r2SCAN+rVV10 predicts that Bi3Y5S (#193) has an electrons per atom (filled shells, S 3p) of 4.7 and a band centre from the Fermi level (filled shells, S 3p) of -4.97 eV.
r2SCAN gives Pu2CuSrN4 (#63) a mean Bader basin volume (Sr) of 17.4 Å³, a mean Bader basin volume (Cu) of 10.8 Å³, a mean Bader basin volume (Pu) of 16.3 Å³ and a mean Bader basin volume (N) of 13.9 Å³.